Relaxed structures from a DFT study of these cases:
- a 2-atom Pd cluster on bare ZrN(100)
- a single Pd adatom on bare ZrN(100)
- a 3-atom Pd cluster on bare ZrN(100)
- a 4-atom Pd cluster on bare ZrN(100)
- a 5-atom Pd cluster on bare ZrN(100)
- a 6-atom Pd cluster on bare ZrN(100)

They can include metastable forms and reference structures, such as a clean host or a free molecule. Learned potentials proposed many of the starting structures, and made any amorphous part.

A slab (N52Pd3Zr52), relaxed in r2SCAN+rVV10 with the first 52 atoms held:
107
Lattice="11.6696 0 0 0 11.6696 0 0 0 25.4" pbc="T T F"
N 0 0 2
Zr 2.244 0.449 2
N 4.488 0.898 2
Zr 6.732 1.346 2
N 8.977 1.795 2
Zr 11.221 2.244 2
N 1.795 2.693 2
Zr 4.04 3.142 2
N 6.284 3.591 2
Zr 8.528 4.04 2
N 10.772 4.488 2
Zr 1.346 4.937 2
N 3.591 5.386 2
Zr 5.835 5.835 2
N 8.079 6.284 2
Zr 10.323 6.732 2
N 0.898 7.181 2
Zr 3.142 7.63 2
N 5.386 8.079 2
Zr 7.63 8.528 2
N 9.874 8.977 2
Zr 0.449 9.425 2
N 2.693 9.874 2
Zr 4.937 10.323 2
N 7.181 10.772 2
Zr 9.425 11.221 2
Zr 0 0 4.289
N 2.244 0.449 4.289
Zr 4.488 0.898 4.289
N 6.732 1.346 4.289
Zr 8.977 1.795 4.289
N 11.221 2.244 4.289
Zr 1.795 2.693 4.289
N 4.04 3.142 4.289
Zr 6.284 3.591 4.289
N 8.528 4.04 4.289
Zr 10.772 4.488 4.289
N 1.346 4.937 4.289
Zr 3.591 5.386 4.289
N 5.835 5.835 4.289
Zr 8.079 6.284 4.289
N 10.323 6.732 4.289
Zr 0.898 7.181 4.289
N 3.142 7.63 4.289
Zr 5.386 8.079 4.289
N 7.63 8.528 4.289
Zr 9.874 8.977 4.289
N 0.449 9.425 4.289
Zr 2.693 9.874 4.289
N 4.937 10.323 4.289
Zr 7.181 10.772 4.289
N 9.425 11.221 4.289
Zr 2.247 0.433 6.561
N 4.486 0.892 6.628
Zr 6.733 1.348 6.582
N 8.979 1.791 6.601
Zr 11.22 2.244 6.578
N 1.799 2.686 6.613
Zr 4.042 3.137 6.573
N 6.279 3.591 6.603
Zr 8.525 4.034 6.579
N 10.773 4.491 6.601
Zr 1.349 4.939 6.569
N 3.588 5.394 6.646
Zr 5.833 5.833 6.578
N 8.078 6.284 6.604
Zr 10.321 6.734 6.573
Zr 3.128 7.656 6.565
Zr 7.625 8.527 6.569
N 9.882 8.978 6.646
Zr 0.478 9.425 6.564
Zr 4.922 10.318 6.561
N 7.175 10.769 6.615
Zr 9.427 11.219 6.575
N 0.004 11.662 6.65
N 0.896 7.18 6.681
N 5.377 8.078 6.651
N 2.699 9.884 6.662
N 3.162 7.569 8.734
N 0.383 9.422 8.733
Zr 11.653 0.032 8.836
N 2.238 0.47 8.835
Zr 4.501 0.921 8.805
Zr 8.967 1.796 8.778
Zr 1.792 2.695 8.777
Zr 6.29 3.584 8.78
Zr 10.761 4.467 8.773
Zr 3.602 5.356 8.827
Zr 8.081 6.271 8.775
Zr 5.423 8.074 8.835
Zr 9.839 8.976 8.825
N 4.958 10.327 8.834
Zr 7.179 10.78 8.78
N 6.736 1.343 8.935
N 11.221 2.235 8.934
N 4.039 3.142 8.93
N 8.523 4.036 8.93
N 1.339 4.943 8.9
N 5.834 5.829 8.907
N 10.329 6.725 8.902
Zr 0.86 7.13 8.883
N 7.623 8.528 8.929
N 9.425 11.223 8.903
Zr 2.749 9.954 9.026
Pd 3.053 7.855 10.765
Pd 0.693 9.433 10.764
Pd 3.007 10.343 11.643

A slab (N52Pd3Zr52), relaxed in r2SCAN+rVV10 with the first 52 atoms held:
107
Lattice="11.6696 0 0 0 11.6696 0 0 0 25.4" pbc="T T F"
N 0 0 2
Zr 2.244 0.449 2
N 4.488 0.898 2
Zr 6.732 1.346 2
N 8.977 1.795 2
Zr 11.221 2.244 2
N 1.795 2.693 2
Zr 4.04 3.142 2
N 6.284 3.591 2
Zr 8.528 4.04 2
N 10.772 4.488 2
Zr 1.346 4.937 2
N 3.591 5.386 2
Zr 5.835 5.835 2
N 8.079 6.284 2
Zr 10.323 6.732 2
N 0.898 7.181 2
Zr 3.142 7.63 2
N 5.386 8.079 2
Zr 7.63 8.528 2
N 9.874 8.977 2
Zr 0.449 9.425 2
N 2.693 9.874 2
Zr 4.937 10.323 2
N 7.181 10.772 2
Zr 9.425 11.221 2
Zr 0 0 4.289
N 2.244 0.449 4.289
Zr 4.488 0.898 4.289
N 6.732 1.346 4.289
Zr 8.977 1.795 4.289
N 11.221 2.244 4.289
Zr 1.795 2.693 4.289
N 4.04 3.142 4.289
Zr 6.284 3.591 4.289
N 8.528 4.04 4.289
Zr 10.772 4.488 4.289
N 1.346 4.937 4.289
Zr 3.591 5.386 4.289
N 5.835 5.835 4.289
Zr 8.079 6.284 4.289
N 10.323 6.732 4.289
Zr 0.898 7.181 4.289
N 3.142 7.63 4.289
Zr 5.386 8.079 4.289
N 7.63 8.528 4.289
Zr 9.874 8.977 4.289
N 0.449 9.425 4.289
Zr 2.693 9.874 4.289
N 4.937 10.323 4.289
Zr 7.181 10.772 4.289
N 9.425 11.221 4.289
Zr 2.239 0.451 6.579
N 4.489 0.899 6.604
Zr 6.732 1.353 6.568
N 8.973 1.802 6.613
Zr 11.223 2.243 6.582
N 1.797 2.697 6.602
Zr 4.038 3.143 6.578
Zr 8.522 4.055 6.563
N 10.767 4.49 6.623
Zr 1.342 4.935 6.572
N 3.598 5.389 6.644
Zr 5.862 5.848 6.566
Zr 10.306 6.73 6.563
N 0.891 7.178 6.612
Zr 3.143 7.628 6.57
Zr 7.631 8.498 6.566
Zr 0.448 9.426 6.577
N 2.695 9.874 6.6
Zr 4.938 10.326 6.572
N 7.183 10.765 6.645
Zr 9.424 11.22 6.575
N 11.665 11.667 6.6
N 6.282 3.599 6.652
N 8.089 6.277 6.667
N 5.385 8.081 6.678
N 9.866 8.974 6.65
N 5.771 5.818 8.731
N 7.621 8.596 8.733
Zr 0.001 0.01 8.778
Zr 4.475 0.894 8.775
Zr 8.986 1.798 8.778
Zr 1.789 2.686 8.779
Zr 6.276 3.552 8.836
N 8.535 4.021 8.84
Zr 10.799 4.473 8.8
Zr 3.559 5.375 8.825
N 10.342 6.735 8.841
Zr 0.899 7.183 8.775
Zr 9.907 8.995 8.837
Zr 2.67 9.884 8.773
Zr 7.18 10.809 8.823
N 2.241 0.453 8.93
N 6.731 1.355 8.927
N 11.219 2.239 8.935
N 4.034 3.143 8.905
N 1.348 4.936 8.929
N 3.148 7.636 8.902
Zr 5.334 8.117 8.876
N 0.439 9.425 8.934
N 4.93 10.318 8.903
N 9.428 11.22 8.903
Zr 8.166 6.223 9.033
Pd 6.064 5.909 10.757
Pd 7.655 8.283 10.758
Pd 8.499 5.996 11.707

A slab (N52Pd3Zr52), relaxed in r2SCAN+rVV10 with the first 52 atoms held:
107
Lattice="11.6696 0 0 0 11.6696 0 0 0 25.4" pbc="T T F"
N 0 0 2
Zr 2.244 0.449 2
N 4.488 0.898 2
Zr 6.732 1.346 2
N 8.977 1.795 2
Zr 11.221 2.244 2
N 1.795 2.693 2
Zr 4.04 3.142 2
N 6.284 3.591 2
Zr 8.528 4.04 2
N 10.772 4.488 2
Zr 1.346 4.937 2
N 3.591 5.386 2
Zr 5.835 5.835 2
N 8.079 6.284 2
Zr 10.323 6.732 2
N 0.898 7.181 2
Zr 3.142 7.63 2
N 5.386 8.079 2
Zr 7.63 8.528 2
N 9.874 8.977 2
Zr 0.449 9.425 2
N 2.693 9.874 2
Zr 4.937 10.323 2
N 7.181 10.772 2
Zr 9.425 11.221 2
Zr 0 0 4.289
N 2.244 0.449 4.289
Zr 4.488 0.898 4.289
N 6.732 1.346 4.289
Zr 8.977 1.795 4.289
N 11.221 2.244 4.289
Zr 1.795 2.693 4.289
N 4.04 3.142 4.289
Zr 6.284 3.591 4.289
N 8.528 4.04 4.289
Zr 10.772 4.488 4.289
N 1.346 4.937 4.289
Zr 3.591 5.386 4.289
N 5.835 5.835 4.289
Zr 8.079 6.284 4.289
N 10.323 6.732 4.289
Zr 0.898 7.181 4.289
N 3.142 7.63 4.289
Zr 5.386 8.079 4.289
N 7.63 8.528 4.289
Zr 9.874 8.977 4.289
N 0.449 9.425 4.289
Zr 2.693 9.874 4.289
N 4.937 10.323 4.289
Zr 7.181 10.772 4.289
N 9.425 11.221 4.289
Zr 2.241 0.45 6.581
N 4.49 0.895 6.609
Zr 6.732 1.345 6.567
N 8.974 1.797 6.608
Zr 11.224 2.244 6.581
N 1.799 2.696 6.604
Zr 4.039 3.14 6.58
N 6.281 3.596 6.648
Zr 8.524 4.039 6.573
N 10.768 4.49 6.604
Zr 1.344 4.936 6.575
Zr 5.84 5.849 6.551
Zr 10.323 6.735 6.572
N 0.899 7.182 6.609
Zr 3.144 7.627 6.57
Zr 7.621 8.516 6.551
N 9.868 8.977 6.647
Zr 0.452 9.427 6.574
N 2.698 9.873 6.606
Zr 4.942 10.322 6.571
Zr 9.425 11.223 6.58
N 11.666 11.667 6.604
N 3.597 5.386 6.65
N 8.082 6.282 6.678
N 5.382 8.081 6.679
N 7.184 10.766 6.651
N 5.809 5.779 8.697
N 7.671 8.573 8.697
Zr 0.004 0.008 8.778
Zr 4.479 0.892 8.777
Zr 8.986 1.8 8.777
Zr 1.792 2.686 8.779
Zr 6.279 3.562 8.83
Zr 10.787 4.482 8.775
Zr 3.569 5.372 8.838
Zr 0.897 7.182 8.775
Zr 9.898 8.991 8.831
Zr 2.676 9.882 8.775
Zr 7.187 10.798 8.836
N 2.243 0.453 8.931
N 6.732 1.344 8.924
N 11.221 2.241 8.931
N 4.035 3.139 8.903
N 8.532 4.05 8.896
N 1.355 4.937 8.93
Zr 8.118 6.255 8.9
N 10.316 6.728 8.895
N 3.146 7.637 8.887
Zr 5.341 8.111 8.914
N 0.442 9.428 8.929
N 4.93 10.315 8.888
N 9.43 11.224 8.903
Pd 5.933 6.061 10.742
Pd 7.46 8.349 10.743
Pd 6.498 7.337 12.83

A slab (N52Pd3Zr52), relaxed in RPBE with the first 52 atoms held:
107
Lattice="11.6696 0 0 0 11.6696 0 0 0 25.4" pbc="T T F"
N 0 0 2
Zr 2.244 0.449 2
N 4.488 0.898 2
Zr 6.732 1.346 2
N 8.977 1.795 2
Zr 11.221 2.244 2
N 1.795 2.693 2
Zr 4.04 3.142 2
N 6.284 3.591 2
Zr 8.528 4.04 2
N 10.772 4.488 2
Zr 1.346 4.937 2
N 3.591 5.386 2
Zr 5.835 5.835 2
N 8.079 6.284 2
Zr 10.323 6.732 2
N 0.898 7.181 2
Zr 3.142 7.63 2
N 5.386 8.079 2
Zr 7.63 8.528 2
N 9.874 8.977 2
Zr 0.449 9.425 2
N 2.693 9.874 2
Zr 4.937 10.323 2
N 7.181 10.772 2
Zr 9.425 11.221 2
Zr 0 0 4.289
N 2.244 0.449 4.289
Zr 4.488 0.898 4.289
N 6.732 1.346 4.289
Zr 8.977 1.795 4.289
N 11.221 2.244 4.289
Zr 1.795 2.693 4.289
N 4.04 3.142 4.289
Zr 6.284 3.591 4.289
N 8.528 4.04 4.289
Zr 10.772 4.488 4.289
N 1.346 4.937 4.289
Zr 3.591 5.386 4.289
N 5.835 5.835 4.289
Zr 8.079 6.284 4.289
N 10.323 6.732 4.289
Zr 0.898 7.181 4.289
N 3.142 7.63 4.289
Zr 5.386 8.079 4.289
N 7.63 8.528 4.289
Zr 9.874 8.977 4.289
N 0.449 9.425 4.289
Zr 2.693 9.874 4.289
N 4.937 10.323 4.289
Zr 7.181 10.772 4.289
N 9.425 11.221 4.289
Zr 2.24 0.45 6.616
N 4.488 0.899 6.632
Zr 6.733 1.352 6.608
N 8.974 1.803 6.64
Zr 11.222 2.244 6.622
N 1.796 2.696 6.632
Zr 4.038 3.143 6.62
Zr 8.524 4.056 6.605
N 10.768 4.491 6.648
Zr 1.342 4.935 6.612
Zr 5.86 5.846 6.606
Zr 10.306 6.73 6.604
N 0.89 7.178 6.639
Zr 3.142 7.628 6.611
Zr 7.632 8.501 6.605
Zr 0.448 9.426 6.618
N 2.694 9.874 6.629
Zr 4.937 10.326 6.613
Zr 9.424 11.22 6.616
N 11.666 11.668 6.631
N 6.284 3.6 6.681
N 3.6 5.389 6.674
N 8.086 6.28 6.701
N 5.387 8.078 6.712
N 9.865 8.973 6.681
N 7.183 10.763 6.674
Zr 0.001 0.01 8.834
Zr 4.475 0.895 8.83
Zr 8.987 1.797 8.831
Zr 1.79 2.686 8.835
Zr 10.799 4.473 8.849
N 5.787 5.824 8.811
Zr 0.901 7.183 8.828
N 7.621 8.578 8.81
Zr 2.67 9.883 8.828
Zr 6.276 3.552 8.89
N 8.536 4.028 8.921
Zr 3.555 5.373 8.879
N 10.337 6.732 8.92
Zr 5.337 8.115 8.933
Zr 9.907 8.997 8.893
Zr 7.18 10.812 8.876
N 2.241 0.453 9.006
N 6.732 1.354 9.011
N 11.219 2.241 9.013
N 4.033 3.14 8.983
N 1.347 4.936 9.011
N 3.144 7.637 8.981
N 0.441 9.425 9.014
N 4.929 10.32 8.982
N 9.429 11.223 8.981
Zr 8.155 6.231 9.129
Pd 6.027 5.891 10.891
Pd 7.657 8.329 10.889
Pd 8.489 6.013 11.911

A slab (N52Pd3Zr52), relaxed in PBEsol with the first 52 atoms held:
107
Lattice="11.6696 0 0 0 11.6696 0 0 0 25.4" pbc="T T F"
N 0 0 2
Zr 2.244 0.449 2
N 4.488 0.898 2
Zr 6.732 1.346 2
N 8.977 1.795 2
Zr 11.221 2.244 2
N 1.795 2.693 2
Zr 4.04 3.142 2
N 6.284 3.591 2
Zr 8.528 4.04 2
N 10.772 4.488 2
Zr 1.346 4.937 2
N 3.591 5.386 2
Zr 5.835 5.835 2
N 8.079 6.284 2
Zr 10.323 6.732 2
N 0.898 7.181 2
Zr 3.142 7.63 2
N 5.386 8.079 2
Zr 7.63 8.528 2
N 9.874 8.977 2
Zr 0.449 9.425 2
N 2.693 9.874 2
Zr 4.937 10.323 2
N 7.181 10.772 2
Zr 9.425 11.221 2
Zr 0 0 4.289
N 2.244 0.449 4.289
Zr 4.488 0.898 4.289
N 6.732 1.346 4.289
Zr 8.977 1.795 4.289
N 11.221 2.244 4.289
Zr 1.795 2.693 4.289
N 4.04 3.142 4.289
Zr 6.284 3.591 4.289
N 8.528 4.04 4.289
Zr 10.772 4.488 4.289
N 1.346 4.937 4.289
Zr 3.591 5.386 4.289
N 5.835 5.835 4.289
Zr 8.079 6.284 4.289
N 10.323 6.732 4.289
Zr 0.898 7.181 4.289
N 3.142 7.63 4.289
Zr 5.386 8.079 4.289
N 7.63 8.528 4.289
Zr 9.874 8.977 4.289
N 0.449 9.425 4.289
Zr 2.693 9.874 4.289
N 4.937 10.323 4.289
Zr 7.181 10.772 4.289
N 9.425 11.221 4.289
Zr 6.731 1.354 6.546
Zr 8.523 4.051 6.541
Zr 1.341 4.934 6.548
Zr 5.859 5.847 6.55
Zr 10.31 6.731 6.541
Zr 3.141 7.629 6.548
Zr 7.631 8.501 6.549
Zr 2.238 0.452 6.553
N 4.487 0.9 6.575
N 8.974 1.8 6.581
Zr 11.223 2.242 6.556
N 1.795 2.696 6.575
Zr 4.037 3.143 6.556
N 6.282 3.6 6.617
N 10.768 4.489 6.591
N 3.596 5.389 6.61
N 8.089 6.277 6.632
N 0.891 7.179 6.58
N 5.384 8.081 6.642
N 9.867 8.974 6.617
Zr 0.448 9.427 6.553
N 2.693 9.876 6.573
Zr 4.937 10.328 6.551
N 7.182 10.767 6.61
Zr 9.424 11.22 6.553
N 11.666 11.667 6.575
Zr 0 0.01 8.731
Zr 4.475 0.896 8.727
Zr 8.985 1.799 8.728
Zr 1.789 2.686 8.732
Zr 10.797 4.473 8.748
N 5.758 5.816 8.698
Zr 0.898 7.183 8.726
N 7.62 8.61 8.698
Zr 2.67 9.885 8.725
Zr 6.277 3.551 8.783
N 8.538 4.016 8.809
Zr 3.554 5.374 8.771
N 10.349 6.733 8.809
Zr 5.327 8.122 8.819
Zr 9.909 8.996 8.784
Zr 7.179 10.814 8.768
N 2.24 0.454 8.883
N 6.73 1.356 8.886
N 11.22 2.238 8.888
N 4.03 3.141 8.866
N 1.345 4.934 8.885
Zr 8.171 6.22 8.948
N 3.142 7.639 8.863
N 0.442 9.428 8.889
N 4.926 10.323 8.864
N 9.43 11.223 8.864
Pd 6.082 5.922 10.686
Pd 7.645 8.262 10.683
Pd 8.5 6.002 11.634

A slab (N52Pd3Zr52), relaxed in RPBE with the first 52 atoms held:
107
Lattice="11.6696 0 0 0 11.6696 0 0 0 25.4" pbc="T T F"
N 0 0 2
Zr 2.244 0.449 2
N 4.488 0.898 2
Zr 6.732 1.346 2
N 8.977 1.795 2
Zr 11.221 2.244 2
N 1.795 2.693 2
Zr 4.04 3.142 2
N 6.284 3.591 2
Zr 8.528 4.04 2
N 10.772 4.488 2
Zr 1.346 4.937 2
N 3.591 5.386 2
Zr 5.835 5.835 2
N 8.079 6.284 2
Zr 10.323 6.732 2
N 0.898 7.181 2
Zr 3.142 7.63 2
N 5.386 8.079 2
Zr 7.63 8.528 2
N 9.874 8.977 2
Zr 0.449 9.425 2
N 2.693 9.874 2
Zr 4.937 10.323 2
N 7.181 10.772 2
Zr 9.425 11.221 2
Zr 0 0 4.289
N 2.244 0.449 4.289
Zr 4.488 0.898 4.289
N 6.732 1.346 4.289
Zr 8.977 1.795 4.289
N 11.221 2.244 4.289
Zr 1.795 2.693 4.289
N 4.04 3.142 4.289
Zr 6.284 3.591 4.289
N 8.528 4.04 4.289
Zr 10.772 4.488 4.289
N 1.346 4.937 4.289
Zr 3.591 5.386 4.289
N 5.835 5.835 4.289
Zr 8.079 6.284 4.289
N 10.323 6.732 4.289
Zr 0.898 7.181 4.289
N 3.142 7.63 4.289
Zr 5.386 8.079 4.289
N 7.63 8.528 4.289
Zr 9.874 8.977 4.289
N 0.449 9.425 4.289
Zr 2.693 9.874 4.289
N 4.937 10.323 4.289
Zr 7.181 10.772 4.289
N 9.425 11.221 4.289
Zr 2.241 0.45 6.62
N 4.49 0.895 6.637
Zr 6.732 1.345 6.606
N 8.975 1.797 6.636
Zr 11.224 2.244 6.621
N 1.798 2.695 6.635
Zr 4.039 3.139 6.62
Zr 8.525 4.039 6.613
N 10.769 4.489 6.633
Zr 1.344 4.936 6.615
Zr 5.84 5.847 6.593
Zr 10.322 6.735 6.613
N 0.898 7.182 6.637
Zr 3.144 7.628 6.611
Zr 7.622 8.517 6.593
Zr 0.452 9.427 6.613
N 2.696 9.873 6.634
Zr 4.94 10.322 6.611
Zr 9.426 11.224 6.621
N 11.667 11.668 6.634
N 6.282 3.596 6.677
N 3.597 5.386 6.679
N 8.08 6.284 6.712
N 5.384 8.08 6.713
N 9.868 8.977 6.676
N 7.183 10.766 6.68
Zr 0.004 0.008 8.836
Zr 4.478 0.892 8.832
Zr 8.986 1.8 8.832
Zr 1.791 2.686 8.836
Zr 10.788 4.481 8.831
N 5.811 5.785 8.775
Zr 0.897 7.182 8.83
N 7.666 8.569 8.775
Zr 2.675 9.883 8.83
Zr 6.278 3.561 8.884
Zr 3.567 5.37 8.893
Zr 9.899 8.992 8.887
Zr 7.188 10.8 8.891
N 2.244 0.453 9.009
N 6.732 1.345 9.007
N 11.221 2.242 9.008
N 4.034 3.137 8.982
N 8.533 4.048 8.975
N 1.352 4.937 9.01
Zr 8.118 6.256 8.964
N 10.318 6.727 8.974
N 3.144 7.638 8.966
Zr 5.342 8.11 8.98
N 0.444 9.427 9.009
N 4.929 10.316 8.967
N 9.431 11.226 8.982
Pd 5.923 6.043 10.867
Pd 7.473 8.365 10.867
Pd 6.561 7.296 13.024

A slab (N52Pd3Zr52), relaxed in PBEsol with the first 52 atoms held:
107
Lattice="11.6696 0 0 0 11.6696 0 0 0 25.4" pbc="T T F"
N 0 0 2
Zr 2.244 0.449 2
N 4.488 0.898 2
Zr 6.732 1.346 2
N 8.977 1.795 2
Zr 11.221 2.244 2
N 1.795 2.693 2
Zr 4.04 3.142 2
N 6.284 3.591 2
Zr 8.528 4.04 2
N 10.772 4.488 2
Zr 1.346 4.937 2
N 3.591 5.386 2
Zr 5.835 5.835 2
N 8.079 6.284 2
Zr 10.323 6.732 2
N 0.898 7.181 2
Zr 3.142 7.63 2
N 5.386 8.079 2
Zr 7.63 8.528 2
N 9.874 8.977 2
Zr 0.449 9.425 2
N 2.693 9.874 2
Zr 4.937 10.323 2
N 7.181 10.772 2
Zr 9.425 11.221 2
Zr 0 0 4.289
N 2.244 0.449 4.289
Zr 4.488 0.898 4.289
N 6.732 1.346 4.289
Zr 8.977 1.795 4.289
N 11.221 2.244 4.289
Zr 1.795 2.693 4.289
N 4.04 3.142 4.289
Zr 6.284 3.591 4.289
N 8.528 4.04 4.289
Zr 10.772 4.488 4.289
N 1.346 4.937 4.289
Zr 3.591 5.386 4.289
N 5.835 5.835 4.289
Zr 8.079 6.284 4.289
N 10.323 6.732 4.289
Zr 0.898 7.181 4.289
N 3.142 7.63 4.289
Zr 5.386 8.079 4.289
N 7.63 8.528 4.289
Zr 9.874 8.977 4.289
N 0.449 9.425 4.289
Zr 2.693 9.874 4.289
N 4.937 10.323 4.289
Zr 7.181 10.772 4.289
N 9.425 11.221 4.289
Zr 6.732 1.345 6.544
Zr 5.84 5.848 6.536
Zr 10.324 6.735 6.55
Zr 3.143 7.627 6.548
Zr 7.622 8.516 6.536
Zr 0.452 9.427 6.549
Zr 4.941 10.323 6.549
Zr 2.24 0.45 6.555
N 4.49 0.896 6.581
N 8.975 1.796 6.58
Zr 11.224 2.244 6.555
N 1.798 2.696 6.578
Zr 4.039 3.14 6.556
N 6.281 3.595 6.616
Zr 8.525 4.038 6.55
N 10.769 4.489 6.577
Zr 1.344 4.936 6.55
N 3.596 5.386 6.618
N 8.083 6.282 6.642
N 0.898 7.182 6.58
N 5.381 8.082 6.643
N 9.87 8.976 6.616
N 2.696 9.874 6.578
N 7.184 10.767 6.618
Zr 9.425 11.223 6.557
N 11.667 11.667 6.577
Zr 0.004 0.008 8.732
Zr 4.479 0.893 8.73
Zr 8.986 1.8 8.73
Zr 1.792 2.686 8.732
Zr 10.788 4.481 8.728
N 5.808 5.777 8.671
Zr 0.898 7.181 8.728
N 7.672 8.575 8.671
Zr 2.675 9.884 8.728
Zr 6.279 3.561 8.779
Zr 3.567 5.371 8.786
Zr 8.123 6.252 8.842
Zr 9.899 8.991 8.781
Zr 7.187 10.8 8.784
N 2.243 0.453 8.884
N 6.732 1.344 8.882
N 11.222 2.241 8.884
N 4.034 3.137 8.864
N 8.535 4.046 8.858
N 1.353 4.936 8.884
N 10.32 6.726 8.858
N 3.142 7.639 8.851
Zr 5.336 8.114 8.855
N 0.444 9.428 8.883
N 4.927 10.319 8.852
N 9.431 11.225 8.864
Pd 5.94 6.066 10.679
Pd 7.458 8.34 10.679
Pd 6.528 7.318 12.762

A slab (N52Pd4Zr52), relaxed in r2SCAN+rVV10 with the first 52 atoms held:
108
Lattice="11.6696 0 0 0 11.6696 0 0 0 25.4" pbc="T T F"
N 0 0 2
Zr 2.244 0.449 2
N 4.488 0.898 2
Zr 6.732 1.346 2
N 8.977 1.795 2
Zr 11.221 2.244 2
N 1.795 2.693 2
Zr 4.04 3.142 2
N 6.284 3.591 2
Zr 8.528 4.04 2
N 10.772 4.488 2
Zr 1.346 4.937 2
N 3.591 5.386 2
Zr 5.835 5.835 2
N 8.079 6.284 2
Zr 10.323 6.732 2
N 0.898 7.181 2
Zr 3.142 7.63 2
N 5.386 8.079 2
Zr 7.63 8.528 2
N 9.874 8.977 2
Zr 0.449 9.425 2
N 2.693 9.874 2
Zr 4.937 10.323 2
N 7.181 10.772 2
Zr 9.425 11.221 2
Zr 0 0 4.289
N 2.244 0.449 4.289
Zr 4.488 0.898 4.289
N 6.732 1.346 4.289
Zr 8.977 1.795 4.289
N 11.221 2.244 4.289
Zr 1.795 2.693 4.289
N 4.04 3.142 4.289
Zr 6.284 3.591 4.289
N 8.528 4.04 4.289
Zr 10.772 4.488 4.289
N 1.346 4.937 4.289
Zr 3.591 5.386 4.289
N 5.835 5.835 4.289
Zr 8.079 6.284 4.289
N 10.323 6.732 4.289
Zr 0.898 7.181 4.289
N 3.142 7.63 4.289
Zr 5.386 8.079 4.289
N 7.63 8.528 4.289
Zr 9.874 8.977 4.289
N 0.449 9.425 4.289
Zr 2.693 9.874 4.289
N 4.937 10.323 4.289
Zr 7.181 10.772 4.289
N 9.425 11.221 4.289
Zr 5.856 5.83 6.549
Zr 2.246 0.441 6.577
N 4.49 0.902 6.599
Zr 6.735 1.345 6.572
N 8.974 1.804 6.642
Zr 11.219 2.24 6.573
N 1.798 2.696 6.606
Zr 4.045 3.145 6.568
Zr 8.521 4.067 6.578
Zr 1.339 4.94 6.561
Zr 10.307 6.718 6.551
Zr 3.142 7.627 6.565
N 5.387 8.072 6.648
Zr 7.633 8.517 6.563
N 9.874 8.971 6.645
Zr 0.452 9.425 6.576
N 2.693 9.865 6.602
Zr 4.934 10.324 6.58
N 7.184 10.764 6.613
Zr 9.426 11.22 6.573
N 11.668 11.667 6.6
N 6.287 3.591 6.676
N 10.77 4.487 6.679
N 3.596 5.386 6.656
N 8.077 6.294 6.678
N 0.889 7.177 6.656
N 5.801 5.857 8.714
N 10.343 6.773 8.716
Zr 0.011 0.004 8.776
Zr 4.478 0.873 8.773
Zr 8.985 1.758 8.819
Zr 1.812 2.673 8.772
N 8.543 3.968 8.762
Zr 3.57 5.378 8.843
Zr 0.913 7.193 8.845
Zr 5.354 8.11 8.829
N 7.624 8.545 8.846
Zr 9.889 9.023 8.826
Zr 2.689 9.883 8.778
Zr 7.174 10.772 8.78
N 2.244 0.442 8.932
N 6.726 1.354 8.905
N 11.225 2.249 8.91
N 4.043 3.124 8.89
Zr 6.256 3.533 8.884
Zr 10.821 4.441 8.885
N 1.357 4.924 8.883
N 3.132 7.628 8.898
N 0.454 9.425 8.907
N 4.936 10.321 8.941
N 9.427 11.219 8.936
Zr 8.062 6.378 9.031
Pd 8.456 4.388 10.802
Pd 5.907 5.682 10.757
Pd 10.324 6.547 10.758
Pd 7.992 6.737 11.936
